DFT results

## InAlBSb$_{3}$ (space group #156)
HSE06 results
mean density of states in a window of roughly ±0.2 eV centred on E$_{F}$: 0.044 states/eV per atom
isotropic shear modulus μ (Hill approximation): 32.34 GPa
Young's modulus E in the Hill approximation: 81.75 GPa
second-order elastic constant C$_{11}$: 94.38 GPa
second-order elastic constant C$_{12}$: 33.33 GPa
second-order elastic constant C$_{13}$: 32.53 GPa

## Li$_{3}$Lu$_{2}$ScPt$_{3}$Pb$_{3}$ (space group #44)
PET-OMAD-S (machine-learned potential) results
remark: without LO-TO splitting
highest-frequency Γ mode without LO–TO splitting: 334 cm-1

## ZnNiH$_{3}$ (space group #221)
HSE06 results
mean density of states in a window of roughly ±0.2 eV centred on E$_{F}$: 0.136 states/eV per atom

## Zr$_{2}$Si$_{3}$C$_{4}$Ge (space group #160), at 6 gigapascals
r2SCAN results
remark: doubtful: two programs disagree under PBEsol
unit cell dimension c: 42.55 Å

## CsBeBrCl2 (space group Cc), -1.2% uniaxial strain along [100]
PBEsol results
lowest optical-branch frequency at the BZ center (negative for an imaginary mode): 32.95 cm-1
direction-averaged optical dielectric constant: 2.702
n$_{∞}$ (orientational average): 1.644

## Ni$_{2}$CuGa$_{4}$ (space group #139)
r2SCAN results
formation energy: -0.21 eV/atom

## Sc$_{4}$Pd$_{3}$PtBi$_{4}$ (space group #215)
r2SCAN results
longitudinal sound velocity v$_{l}$ (polycrystalline): 4.070 km s⁻¹
polycrystalline transverse sound velocity: 2.125 km s⁻¹
Θ$_{D}$ (elastic): 250.3 K

## WSTe (space group P-3m1), +0.8% biaxial strain in the (0001) plane
r²SCAN+D3(BJ) results
lattice strain Δd/d$_{0}$ of the (0001) planes: -0.334 %

## Cs$_{3}$AuCl$_{2}$ (space group #139)
r2SCAN results
atomic volume: 44.5 Å³ per atom

## CdZn$_{3}$S$_{4}$ (space group #215)
PET-OMat-S (machine-learned potential) results
atomic volume: 21.6 Å³ per atom

## Pb3O4 (space group Pbam), -0.75% biaxial strain in the (100) plane
r2SCAN results
lowest optical-branch frequency at the BZ center (negative for an imaginary mode): 31.59 cm-1
direction-averaged optical dielectric constant: 5.925
n$_{∞}$ (orientational average): 2.434
experiment: unstrained Pb3O4 (P42/mbc): refractive index 2.5

## Cr$_{4}$Te$_{3}$Se$_{5}$ (space group #146)
PBEsol results
CrSe$_{2}$–CrTe$_{2}$ mixing energy (Pa$\bar{3}$ endmembers as reference): 18.17 meV/atom
ν$_{H}$: 0.242
longitudinal sound velocity v$_{l}$ (polycrystalline): 4.674 km s⁻¹
polycrystalline transverse sound velocity: 2.725 km s⁻¹
Θ$_{D}$ (elastic): 333.5 K

## BeCuGaS3 (space group Cm)
HSE06 results
⟨d⟩ from the S site to its 4 NNs: 2.243 Å

## CdHgSeTe (space group #6), uniaxial [001] strain of -0.8%
Stillinger-Weber (force field) results
remark: without LO-TO splitting
highest-frequency Γ mode without LO–TO splitting: 233 cm-1

## SbP$_{3}$ (space group #155), keeping the AsP$_{3}$ lattice
r2SCAN results
mean density of states in a window of roughly ±0.2 eV centred on E$_{F}$: 0.394 states/eV per atom
mean carrier speed at the Fermi energy: 4.545 10⁵ m/s

## Ni2SmP2 (space group Fmmm), +3% biaxial strain in the (001) plane
PBEsol results
mean density of states in a window of roughly ±0.4 eV centred on E$_{F}$: 1.775 states/eV per atom
largest local spin magnetic moment μ$_{spin}$: 5.451 μB
strain energy: 18.01 meV/atom
direction-averaged in-plane stress σ$_{ip}$ (positive for tension): 6.527 GPa

## NiAs-type titanium monosulfide, -3.6% strain along the [1$\bar{1}$00] axis, no transverse cell relaxation
HSE06 results
calculated energy gap: 0.00 eV

## Zn$_{5}$Cu$_{4}$ (space group #139), at 4 gigapascals
HSEsol results
calculated energy gap: 0.00 eV

## ZrNbP$_{2}$ (space group #160)
r2SCAN results
theoretical density: 5.882 g/cc
mean NN distance: 2.546 Å
a-axis length: 3.585 Å
unit cell dimension c: 18.73 Å
⟨d⟩ from the Zr site to its 6 NNs: 2.632 Å

## Mg3CdZn4Se8 (space group P3m1)
PET-OMAD-S (machine-learned potential) results
atomic volume: 24.5 Å³ per atom

## ZnGa6SiN8 (space group P-42m)
r²SCAN+D3(BJ)-ATM results
calculated energy gap: 2.16 eV

## LaPd$_{2}$Au (space group #123)
PBEsol results
Θ$_{D}$ (elastic): 211.2 K

## ZrTiSi (space group #189)
mBEEF results
atomic volume: 17.4 Å³ per atom

## HfPtCuIn (space group #216)
PBEsol results
formation energy: -0.57 eV/atom

## PbSn$_{2}$S$_{2}$Se (space group #36)
LDA results
remark: doubtful: it includes the strain energy of another functional's geometry
formation energy: -0.47 eV/atom

## Cs$_{5}$F$_{4}$Cl (space group #12)
r2SCAN results
lowest optical-branch frequency at the BZ center (negative for an imaginary mode): 34.19 cm-1
direction-averaged optical dielectric constant: 2.309
n$_{∞}$ (orientational average): 1.520

## In$_{2}$TeS (space group #31), uniaxial [001] strain of -1.2%
PBEsol results
calculated min. direct gap: 1.021 eV

## antiperovskite Y$_{3}$SnC
PBEsol results
atomic volume: 22.6 Å³ per atom

## B4PAs2Sb (space group R3m), -0.5% biaxial strain in the (11-20) plane
HSE06 results
lowest optical-branch frequency at the BZ center (negative for an imaginary mode): 95.60 cm-1

## MgY3O (space group Pm-3m)
LDA results
mean density of states in a window of roughly ±0.2 eV centred on E$_{F}$: 0.662 states/eV per atom
isotropic shear modulus μ (Hill approximation): 53.39 GPa
Young's modulus E in the Hill approximation: 130.9 GPa
second-order elastic constant C$_{11}$: 146.8 GPa
second-order elastic constant C$_{12}$: 46.07 GPa
second-order elastic constant C$_{44}$: 55.51 GPa

## CdPt (space group #123)
MS-PBEl results
atomic volume: 16.9 Å³ per atom

## Hf$_{4}$AsC$_{2}$S (space group #187)
MACE-MPA-0 (machine-learned potential) results
formation energy: -1.19 eV/atom